Calculated properties

Within HSE06 + a hydrogenic model with r²SCAN's band mass, silicon on the aluminum site in Al₄Sb₃As [#215] (ordered alloy) (remark: spin-orbit coupling matters here, and is left out; this method missed its lab check) is found to have a (+/0) defect level above the top of the valence band of 1.40 eV and a donor ionization energy (+/0) of 0.02 eV.
Within HSE06, gold on the gallium site in beta-gallium oxide (Ga site, CN = 6 (O), d_avg = 2.00 Å, M = 0 μB (q = 0), 1 μB (q = -1)) is found to have an acceptor ionization energy (0/−) of 3.22 eV and a (0/−) defect level below the bottom of the conduction band of 0.99 eV.
Within r²SCAN with HSE06 band edges, Ru on Mg's site in MgAl2O4 spinel [Fd-3m] (remark: less sure for a partly filled d or f shell; a charge may not be stable; an unsure finite-size correction; the carriers may be the host's own; the host's gap may be too narrow) is found to have a (4+/3+) defect level above the top of the valence band of 0.09 eV and a (4+/3+) defect level below the bottom of the conduction band of 7.09 eV.
S on O's site in HfZrO4 [Pc] (on the O site with 2 Hf + 2 Zr neighbours at a mean 2.19 Å, net spin 1 μB at charge +5 and 0 μB at charge +4, in a metastable form at charge +4) was studied in DD-r²SCAN (remark: it has rearranged away from the named sites; one charge is never the lowest (negative U); an unsure charge correction; a lower structure may be missing), where its (5+/4+) defect level above the top of the valence band equals 1.38 eV and its (5+/4+) defect level below the bottom of the conduction band equals 4.95 eV.
Rhenium on the titanium site in rutile titanium dioxide was studied in G₀W₀@r²SCAN + r²SCAN relaxation energies (remark: spin-orbit coupling matters here, and is left out; less sure for a partly filled d or f shell; the host's gap is unsure; not converged with the cell's size; not checked against measurements), where its (3+/2+) defect level above the top of the valence band equals 1.67 eV.
Antimony on the germanium site paired with arsenic on the germanium site in rutile germanium dioxide (most stable configuration of each charge state) was studied in HSE06 (remark: the pair may not be bound; its two charges lie on unlike sites or axes; not checked against measurements), where its (2+/0) defect level above the top of the valence band equals 3.27 eV, its pressure dependence of the (+2/0) level above E_V, d(E_T − E_V)/dP equals 33 meV/GPa and its pressure coefficient of the (+2/0) transition level relative to the conduction band, as depth below the CBM equals 20 meV/GPa.
Within r²SCAN+rVV10 + spin-orbit coupling, an adsorbed Ti atom on free-standing monolayer 2H-WS₂ under 2% biaxial compressive strain (remark: such values missed their lab check) is found to have a (2+/+) defect level above the top of the valence band of -0.33 eV, a (2+/+) defect level below the bottom of the conduction band of 2.09 eV and a vacuum-aligned ε(+2/+1) of -5.98 eV.
Interstitial C in rhombohedral LaAlO3 [R-3c] was studied in r²SCAN with HSE06 band edges (remark: r2SCAN misplaces the host's 4f levels; a lower state may be missing; the host's gap may be too narrow), where its acceptor ionization energy (0/−) equals 3.66 eV, its (0/−) defect level below the bottom of the conduction band equals 1.66 eV, its (−/2−) defect level above the top of the valence band equals 4.08 eV and its (−/2−) defect level below the bottom of the conduction band equals 1.24 eV.